DFT results

When a (1 0 0) slab of Pd-Au-Ag-In compound PdAuAgIn (I4̄m2, tetragonal) (4.2 Å thick film) is calculated with r2SCAN+SOC, the work function is 4.45 eV.
When tellurium substituting for chlorine (Te_Cl) in a sheet of Cl2 Mn1 O2 Sn2 (1-in-10 replacement) is calculated with PBEsol (remark: not the ground state; doubtful), the work function is 4.48 eV.
When a (1 1 0) slab of Ba-Au-Ag compound Ba₅AuAg₄ (P4/mmm, tetragonal) (11.3 Å thick film) is calculated with r2SCAN, the work function is 2.30 eV.
When a (1 0 0) slab of W-Fe-Ni compound WFe₂Ni (I4̄m2, tetragonal) (5.4 Å thick film) is calculated with PBEsol, the work function is 4.81 eV.